DFT results

1. clean Cu(111) surface, reaction Ir(MeCp)(chd) → C12H14Ir* + H* (by C-H scission; Ir(MeCp)(chd) = (1,3-cyclohexadiene)(methylcyclopentadienyl)iridium) at a full inhibitor layer of aniline (bound by aniline → C6H6N* + ½ H2; 5.4 per nm²), less one molecule per cell,, slab cell with a surface area of 1.48 nm²: r2SCAN+rVV10 (remark: not checked against measurements) ΔE_TS (vs. separated reactants) 2.13 eV, activation energy from the adsorbed state 2.77 eV, shift of the transition-state energy by the inhibitor, inhibited less uninhibited surface, each at its best site 2.01 eV, reaction energy with the products still adsorbed, referenced to the separated reactants 1.66 eV
2. clean W(110) surface, reaction MoCl5 → MoCl4* + Cl* at a full inhibitor layer of phenol (bound by phenol → C6H5O* + ½ H2; 2.7 per nm²), less one molecule per cell,, 1.48 nm² periodic slab, gas held at 10 Pa: transition-state theory on rev-vdW-DF2//r2SCAN+rVV10 (remark: not checked against measurements; with estimated vibrations) log10[k(400 °C)/s⁻¹] for the adsorbed precursor state reacting 11.8
3. a-HfO2 with an OH site density of 6.7 sites/nm², reaction MoOCl4 → MoOCl3* + Cl*, slab cell with a surface area of 1.19 nm²: r2SCAN+rVV10 (remark: one patch of a glass that a learned potential made; other bonds change too) q_Bader of the reacting Hf atom at the transition state 2.67 e, q_Bader of the reacting O atom at the transition state -1.05 e, q_Bader of the reacting Mo atom at the transition state 2.54 e, q_Bader of the reacting Cl atom at the transition state -0.71 e
4. a-SiO2 with an OH site density of 4.1 sites/nm², reaction O-H* + LaCp3 → O-La(C5H5)2* + CpH (LaCp3 = tris(cyclopentadienyl)lanthanum) at a full inhibitor layer of (dimethylamino)trimethylsilane (bound by SiMe3(NMe2) + H* → SiC3H9* + C2H7N; 2.8 per nm²), slab cell with a surface area of 1.45 nm²: r2SCAN+rVV10 (remark: not checked against measurements; one patch of a glass that a learned potential made; the slab has a lower form) reaction energy including product desorption, relative to the separated reactants 0.67 eV
5. bare TiN(100), reaction [C2H3O2]* + Ru(cymene)(chd) → [C2H3O2]Ru(cymene)* + chd (Ru(cymene)(chd) = (1,3-cyclohexadiene)(p-cymene)ruthenium) at a full inhibitor layer of acetic acid (bound by AcOH → C2H3O2* + ½ H2; 5.6 per nm²), less one molecule per cell,, 1.78 nm² cell, gas at 10 Pa: transition-state theory on optB88-vdW//r2SCAN+rVV10 (remark: not checked against measurements; a higher saddle may lie on the way; from a constrained structure, not a true saddle; with estimated vibrations) activation energy for reaction out of the adsorbed state from the Arrhenius equation at 250 °C 3.66 eV, log10[k(250 °C)/s⁻¹] for the adsorbed precursor state reacting -22.7, log10 of the reaction probability per surface collision at 250 °C -30.5
6. clean Ru(0001) surface, reaction [C5H6O2]H* + TiCl4 → [C5H6O2]TiCl3* + HCl at a full inhibitor layer of acetylacetone (enol) (bound by Hacac → C5H7O2* + ½ H2; 2.5 per nm²), 1.57 nm² periodic slab, gas held at 10 Pa: transition-state theory on optB88-vdW//r2SCAN+rVV10 (remark: not checked against measurements; from a constrained structure, not a true saddle; the top may be a constrained point on the way into the layer; with estimated vibrations) activation energy for reaction out of the adsorbed state from the Arrhenius equation at 250 °C 0.19 eV, log10[k(250 °C)/s⁻¹] for the adsorbed precursor state reacting 10.3